Computed values

crystal	symmetry	method	remark	result
Ag5BiF8	I-4	r2SCAN shifted to the HSE06 gap	-	refractive index at 589 nm (across c) 1.92; refractive index at 589 nm (along c) 1.94
InVSbO6	C2/c	r2SCAN+U	-	effective density of valence states at 300 K 3.5e+20 per cm³; distance to the next valence band of its spin 0.00 eV; distance to the valence top of the other spin 1.12 eV
hexagonal tantalum digermanide	P6222	r2SCAN meta-GGA	-	field gradient Vzz (Ta) 5.16 ×10²¹ V/m²; field gradient's asymmetry (Ta) 0.64; quadrupole coupling size (Ta) 396 MHz; highest NQR line (Ta) 81.1 MHz; field gradient Vzz (Ge) -9.37 ×10²¹ V/m²; field gradient's asymmetry (Ge) 0.63
orthorhombic Cu2F8Zr	I222	r2SCAN+U	-	nearest neighbours (Cu–F) 1.90 Å; nearest neighbours (Zr–F) 2.10 Å
NbOBr2Cl	C2	r2SCAN+rVV10	-	electrons per atom (filled shells, Nb 4d) 2.9; band centre from the valence band top (filled shells, Nb 4d) -3.20 eV; electrons per atom (filled shells, O 2p) 4.7; band centre from the valence band top (filled shells, O 2p) -3.15 eV; electrons per atom (filled shells, Br 4p) 5.2; band centre from the valence band top (filled shells, Br 4p) -1.43 eV
tetragonal Ca8MgN4	I4/m	r2SCAN meta-GGA	metallic, and in good metals electrons carry most of the heat	bulk over shear modulus 2.07; longitudinal sound speed 5.93 km/s; transverse sound speed 3.22 km/s; mean sound speed 3.59 km/s; Debye temperature 380 K; minimum lattice thermal conductivity 0.87 W/(m K)
rhombohedral C2HfNb	R-3m	r2SCAN meta-GGA	-	shear modulus 208 GPa; Young's modulus 500 GPa; Poisson ratio 0.20; density 10.4 g/cm³; hydrostatic bulk modulus 280 GPa; universal anisotropy index 0.08
rhombohedral Ca2SeTe	R-3m	r2SCAN+rVV10	-	calculated least direct gap 2.80 eV; calculated band gap with spin-orbit coupling 1.63 eV
Sc2Se5O13	P-1	r2SCAN+rVV10	-	mean Bader basin volume (Sc) 8.4 Å³; mean Bader basin volume (Se) 13.9 Å³; mean Bader basin volume (O) 13.7 Å³
MgCu5Ga2	P4/mmm	r2SCAN meta-GGA	-	shear modulus 42.6 GPa; Young's modulus 114 GPa; Poisson ratio 0.34; density 7.70 g/cm³; hydrostatic bulk modulus 119 GPa; universal anisotropy index 6.4
Fr3AuS2	R-3c	r2SCAN+rVV10	-	energy above hull 0.0 meV/atom; density 6.25 g/cm³; formation energy with spin-orbit coupling -1.066 eV/atom
orthorhombic Ca3InZn2	Cmmm	r2SCAN meta-GGA	-	absorption of a small sphere in water (400 to 700 nm) 28 μm²/μm³; absorption of a small sphere in water (700 to 1350 nm) 7.7 μm²/μm³